DFT results

| formula | system | functional | remark | equilibrium charge state over the entire bandgap of amorphous InGaZnO4 [e] |
|---|---|---|---|---|
| defect complex of an oxygen vacancy and an added chlorine atom near the a-SiO2/a-InGaZnO4 heterointerface | 3.3 Å into the amorphous InGaZnO4 from interface 1 | HSE06 | one site in one model; shallow levels aren't counted; includes a wider rearrangement of the stack | 1 |
| missing O atom near the interface of amorphous Al2O3 with amorphous InGaZnO4 | 5.1 Å into the amorphous Al2O3 from interface 2 | HISS | one site in one model; shallow levels aren't counted; includes a wider rearrangement of the stack; a lower structure may be missing | 2 |